Simulation summary

[PBEsol] Tl5Ag (space group No. 123) (remark: without LO-TO splitting): highest phonon wavenumber at q = 0 (without LO–TO splitting) = 92 cm-1
[r2SCAN] Co3YPu4 (space group No. 140) (remark: doubtful; without LO-TO splitting): highest phonon wavenumber at q = 0 (without LO–TO splitting) = 229 cm-1
[SevenNet-l3i5 (machine-learned potential)] BaOsF6 (space group R-3) (remark: without LO-TO splitting): highest phonon wavenumber at q = 0 (without LO–TO splitting) = 602 cm-1
[PET-OMat-S (machine-learned potential)] anti-CdCl2-type dicesium oxide, under biaxial strain of -1.5% in the (0001) plane (remark: without LO-TO splitting): highest phonon wavenumber at q = 0 (without LO–TO splitting) = 272 cm-1